Simulation summary

According to LC-ωPBE, C14H12CoN2O10 (P-1) (at 2 GPa) has a net magnetic moment of 0.1 μB per atom. According to rMS-RPBEl, elemental iron (Fm-3m) (uniaxial [111] strain of +0.5%) (remark: doubtful) has a net magnetic moment of 2.7 μB per atom. When unstrained Fe (Im-3m) is measured, the saturation moment per atom is 2.21 μB (total moment, spin plus orbital). At the PBEsol level, CaCuH6Ti (F-43m) shows a net magnetic moment of 0.1 μB per atom. According to PBEsol+SOC, NpAu2Sn2 (I4/mmm) (remark: not the ground state) has a net magnetic moment of 0.8 μB per atom.